With r²SCAN, we obtain for a film, in (001) orientation, of RhTi (about 8 Å thick, with Ir for the outermost Rh) a vacuum work function of 4.51 eV.
With r²SCAN, we obtain for the (1 1 0) facet of Cr8V [I4/mmm, no. 139] (12.0 Å film) a vacuum work function of 4.88 eV.
Calculations on the (1 1 0) facet of Co2La4Mg3 [P2/m, no. 10] (6.6 Å film) with HSE03 yield a vacuum work function of 2.71 eV.
Calculations on a film, in (100) orientation, of Au3Mn (about 8 Å thick, with Pd for the outermost Au) with WC yield a vacuum work function of 4.47 eV.